First-principles data

TiZr2Ba3O9 (space group P-3m1, No. 164) / r2SCAN / pressure coefficient of the band gap dE_g/dP 18.9 meV/GPa / computed ∂Eg/∂(ln V) -3.19 eV / computed volume deformation potential of the minimum direct band gap -3.53 eV / bulk modulus (K) 168 GPa
SbAsO4 (space group P21/m, No. 11) / r2SCAN+rVV10 / pressure coefficient of the band gap dE_g/dP 5.6 meV/GPa / computed ∂Eg/∂(ln V) -0.18 eV / computed volume deformation potential of the minimum direct band gap 0.34 eV / bulk modulus (K) 32.5 GPa
Ca2YNbO6 (space group C2/m) / r2SCAN / pressure coefficient of the band gap dE_g/dP 14.7 meV/GPa / computed ∂Eg/∂(ln V) -2.25 eV / computed volume deformation potential of the minimum direct band gap -2.25 eV / bulk modulus (K) 153 GPa
AuLaBaTeS2 (space group Cmcm, No. 63) / r2SCAN+rVV10 / pressure coefficient of the band gap dE_g/dP 43.1 meV/GPa / computed ∂Eg/∂(ln V) -1.64 eV / computed volume deformation potential of the minimum direct band gap -1.69 eV / bulk modulus (K) 38.0 GPa
C4H14Cl2N2O (space group C2/c, No. 15) / r2SCAN+rVV10 / pressure coefficient of the band gap dE_g/dP 146 meV/GPa / computed ∂Eg/∂(ln V) -3.27 eV / computed volume deformation potential of the minimum direct band gap -3.48 eV / bulk modulus (K) 22.3 GPa
SnRbCsS3 (space group C2/m, No. 12) / r2SCAN+rVV10 / pressure coefficient of the band gap dE_g/dP 57.0 meV/GPa / computed ∂Eg/∂(ln V) -1.03 eV / computed volume deformation potential of the minimum direct band gap -1.03 eV / bulk modulus (K) 18.1 GPa
CoOs(NH3)6(SCN)6 (space group P-1, No. 2) / r2SCAN+rVV10 / pressure coefficient of the band gap dE_g/dP -27.4 meV/GPa / computed ∂Eg/∂(ln V) 0.60 eV / computed volume deformation potential of the minimum direct band gap 0.23 eV / bulk modulus (K) 21.9 GPa
C10H10AgF6N4PS (space group P21212, No. 18) / r2SCAN+rVV10 / pressure coefficient of the band gap dE_g/dP -31.0 meV/GPa / computed ∂Eg/∂(ln V) 0.64 eV / computed volume deformation potential of the minimum direct band gap 0.52 eV / bulk modulus (K) 20.6 GPa
Au2Se6As2F12 (space group P-1, No. 2) / r2SCAN+rVV10 / pressure coefficient of the band gap dE_g/dP -4.3 meV/GPa / computed ∂Eg/∂(ln V) 0.12 eV / computed volume deformation potential of the minimum direct band gap 0.85 eV / bulk modulus (K) 27.2 GPa
Y3CuSiSe7 (space group P63) / r2SCAN / pressure coefficient of the band gap dE_g/dP -50.7 meV/GPa / computed ∂Eg/∂(ln V) 2.96 eV / computed volume deformation potential of the minimum direct band gap 2.46 eV / bulk modulus (K) 58.3 GPa
Mg2ZnO3 (space group Cc) / r2SCAN / pressure coefficient of the band gap dE_g/dP 27.0 meV/GPa / computed ∂Eg/∂(ln V) -3.59 eV / computed volume deformation potential of the minimum direct band gap -3.77 eV / bulk modulus (K) 133 GPa
Mo2ScO6 (space group P21, No. 4) / r2SCAN+U / pressure coefficient of the band gap dE_g/dP -11.9 meV/GPa / computed ∂Eg/∂(ln V) 2.55 eV / computed volume deformation potential of the minimum direct band gap 2.97 eV / log-log slope of magnetic moment versus volume 0.34 / bulk modulus (K) 214 GPa
B2 calcium oxide / r2SCAN / pressure coefficient of the band gap dE_g/dP -2.0 meV/GPa / computed ∂Eg/∂(ln V) 0.24 eV / computed volume deformation potential of the minimum direct band gap 0.42 eV / bulk modulus (K) 122 GPa [lab value: bulk modulus 130 GPa (B2, 298 K, high-pressure phase, extrapolated to zero pressure, X-ray compression)]
RuP3O9 (space group P21/c) / r2SCAN / pressure coefficient of the band gap dE_g/dP 15.8 meV/GPa / computed ∂Eg/∂(ln V) -0.75 eV / computed volume deformation potential of the minimum direct band gap -0.58 eV / log-log slope of magnetic moment versus volume 0.09 / bulk modulus (K) 47.4 GPa
MgMnTeO6 (space group P-31c) / r2SCAN+U / pressure coefficient of the band gap dE_g/dP 12.1 meV/GPa / computed ∂Eg/∂(ln V) -1.53 eV / computed volume deformation potential of the minimum direct band gap -1.50 eV / log-log slope of magnetic moment versus volume 0.26 / bulk modulus (K) 126 GPa
TlBr2 (space group Pnna) / r2SCAN+rVV10 / pressure coefficient of the band gap dE_g/dP -259 meV/GPa / computed ∂Eg/∂(ln V) 4.11 eV / computed volume deformation potential of the minimum direct band gap 4.11 eV / bulk modulus (K) 15.8 GPa